Calculated properties

beta-silicon nitride in P6_3/m, Si(N), charge +1, on the N site with 3 Si at 1.73 Å, atom: Si with 4 N at 1.72 to 1.87 Å, 2.9 Å from the defect by r²SCAN ΔSCF (remark: such values missed their lab check; the frozen core may make Si's shifts 10 to 20% too large) → Si 2p core-electron binding energy shift (ΔCEBE) relative to the pristine lattice 0.91 eV, initial-state contribution to the Si 2p core-level shift relative to the perfect crystal 1.00 eV, final-state term of the Si 2p CLS (referenced to the defect-free bulk) -0.09 eV
SiH2(NHtBu)2 adsorbed on amorphous InGaZnO4 with 6.9 OH per nm², coverage 0.43 per nm², intact by HSE06-D3//r²SCAN+rVV10 (remark: not checked against measurements; one small patch, and a learned potential made the glass; the surface is metastable, as it has a lower form; a bond of the surface opens) → E_ads (negative for stable adsorption) -1.68 eV
amorphous gallium zinc oxide with an atomic Ga:Zn ratio of 2:1, Zn atom (neighbours O at 1.93, 1.94 and 2.03 Å; nearest metal Ga at 2.64 Å; 3.05 Å from the defect) at an O vacancy holding one H (charge 0; as H on metal; the missing O was bonded to 2 Ga and 1 Zn; nearest metals Ga at 1.9 Å, Ga at 2.0 Å, Zn at 2.1 Å, Ga at 2.6 Å and Zn at 3.1 Å) by r2SCAN (remark: a learned potential made the glass; this form is never the stable one in HSE06) → s-orbital spin population in the atom's PAW sphere 0.040 electrons, p-orbital spin population in the atom's PAW sphere 0.047 electrons, l = 2 spin population in the atom's PAW augmentation sphere 0.017 electrons
gas-phase ion-pair formation e⁻ + MoMeF5 → MoF5⁻ + CH3⁺ + e⁻ by PBE0-D3(BJ)//ωB97X-D3(BJ) (remark: not checked against measurements) → minimum energy thermochemically required for the reaction at 0 K 7.85 eV
a single Ir adatom on two layers of pseudomorphic Pt on Ir(111) by r²SCAN+rVV10 (remark: not checked against measurements; functionals disagree on its spin; the added element's arrangement is assumed) → lowest hopping diffusion barrier 0.184 eV
SiHI3 adsorbed on Si/Ti-terminated C54-TiSi2(131) (axes a < b < c) by rev-vdW-DF2 (remark: an adsorbate has partly split; some starts fell apart, so it may be short-lived) → shortest I–Ti bond length between adsorbate and surface 2.88 angstrom, shortest Si–Ti bond length between adsorbate and surface 2.62 angstrom, shortest bond from adsorbate Si to surface Si 2.92 angstrom, d_max(I-Si) within the adsorbate 2.99 angstrom, Si–H bond distance in the adsorbate 1.50 angstrom
the gas-phase ligand exchange GeCl4 + Al(C2H5)3 → GeCl3CH2CH3 + Al(C2H5)2Cl by ωB97X-D3(BJ) → S(TS) − S(separated reactants) at 298 K and 1 bar on the singlet spin surface -194.3 J/(mol K), ZPE(TS) − ΣZPE(isolated reactants) for the singlet path 8.3 kJ mol⁻¹
gas-phase reaction NbCl5 → NbCl4 + Cl by ωB97M-V//PBE0-D3(BJ) (remark: not checked against measurements) → enthalpy of bond dissociation at 298 K 267.1 kJ mol⁻¹, ΔG (298 K, 1 bar) 222 kJ mol⁻¹, ΔG (500 K, 1 bar) 193 kJ mol⁻¹, ΔG (700 K, 1 bar) 163 kJ mol⁻¹
amorphous Al2O3 with 7.2 OH/nm², reaction OctSH → C8H17S* + H* (by S-H scission; OctSH = 1-octanethiol), 2.22 nm² cell, gas at 10 Pa by transition-state theory on r²SCAN+rVV10 (remark: this method missed its lab check on sticking probabilities; one patch of a glass that a learned potential made; the product can fall back, so it assumes a further step that takes 1 s; the slab has a lower form; with estimated vibrations) → log10 of the net turnover frequency in s⁻¹ at 150 °C, neglecting competing reactions -8.3, log10 of the net turnover frequency in s⁻¹ at 250 °C, neglecting competing reactions -9.8, log10 of the net turnover frequency in s⁻¹ at 350 °C, neglecting competing reactions -10.9, log10 of the net turnover frequency in s⁻¹ at 450 °C, neglecting competing reactions -11.6
transition state for diffusion of H into the Si-terminated MnP-type RhSi(011) surface, axes b < a < c, 1.3 H atoms/nm², between its most stable site up to 2.15 Å deep and that 2.15 to 4.3 Å deep by rev-vdW-DF2 → ν_⊥(H) (lower of two modes perpendicular to the path, fixed host) 1044 cm⁻¹, H vib. freq. (fixed host, higher of 2 modes ⊥ to path) 1902 cm⁻¹
amorphous SiO2 with 4.1 OH groups/nm², surface O atom (bonded to Si, and to Si of the adsorbate; 0.4 Å below the adsorbate-free surface's top heavy atom) beside the adsorbed product of the step O-SiH(NMe2)2* → O-SiH(NMeCH2)* + HNMe2 (earlier: SiH(NMe2)3 binds at O-H and loses NMe2 as HNMe2), coverage 0.69 per nm² by r²SCAN on r²SCAN+rVV10 geometries (remark: one small patch, and a learned potential made the glass; the surface is metastable, as it has a lower form; the product may have lower forms) → ground-state Bader charge of O -1.63 e, Bader charge on core-ionised O, counting the hole's positive charge -0.91 e
CH3CH(CH3)NCHC* → CH3C(CH3)NCHC* + H* on the Si-terminated NiSi2(111) surface by r²SCAN+rVV10//rev-vdW-DF2 (remark: not checked against measurements) → reaction energy E_rxn, non-interacting separate adsorbates 0.79 eV
H2(ads) → 2 H(ads) on Rh(111) with 7.0 preadsorbed Cl atoms per nm², 1.01 nm² cell by RPBE//rev-vdW-DF2 (remark: it binds differently on the clean surface) → difference in gas-referenced transition-state energy between the covered and clean surfaces (covered − clean) 0.66 eV
cyclo-CH2CH2CHCHCH_ads at the Ru(10-11) surface by rev-vdW-DF2 → shortest C–Ru bond length between adsorbate and surface 2.15 angstrom, shortest H–Ru bond length between adsorbate and surface 1.85 angstrom, longest C-C bond length in the adsorbate 1.54 angstrom, C–H bond distance in the adsorbate 1.20 angstrom
bare Cu(111), inhibitor layer of benzaldehyde (bound by benzaldehyde → C7H5O* + ½ H2), 1.48 nm² cell by RPBE//r²SCAN+rVV10 (remark: r2SCAN+rVV10 missed its lab check on layers' densities and losses; the full layer is unfavourable at 200 °C and 100 Pa; this layer may not form) → reaction energy per added molecule from 4 to 4.7 per nm² 2.67 eV, reaction energy per added molecule from 4.7 to 5.4 per nm² 5.60 eV
diamond cubic silicon, nearest-neighbor Pd(Si)–H(i) pair, charge 0, spin 1/2, about C1 symmetry, nucleus: H with 1 Pd at 1.66 Å and 1 Si at 1.70 Å, part of the defect, 2.57 Å from the atom with the most spin by HSE06 → ¹H isotropic hyperfine coupling constant -19.1 MHz, ¹H anisotropic hyperfine constant b (A∥ = a + 2b) -2.94 MHz, atomic spin population (Voronoi partitioning) 0.023 electrons, s-orbital spin population in the atom's PAW sphere -0.005 electrons, p-orbital spin population in the atom's PAW sphere 0.001 electrons